DFT results

| Crystal | System | Theory | Remark | Mo 3d5/2 core-electron binding energy (CEBE) from E_F on a scale anchored to one measured line [eV] | XPS chemical shift of Mo 3d5/2 from the substrate component [eV] | Mo 3d5/2 BE shift from the substrate line (initial-state part only) [eV] | Final-state contribution to the Mo 3d5/2 core-level shift relative to the substrate peak [eV] |
|---|---|---|---|---|---|---|---|
| Mo(110), with half a layer of O in threefold hollows (2×1) | surface Mo atom (bonded to 2 O and 10 Mo, and to O of the adsorbate; 1.1 Å below the adsorbate-free surface's top heavy atom) beside intact adsorbed butanal, coverage 0.89 per nm² | r²SCAN ΔSCF on r²SCAN+rVV10 geometries | its lab check passed, but had no case like this | 228.40 | 0.50 | 0.57 | -0.07 |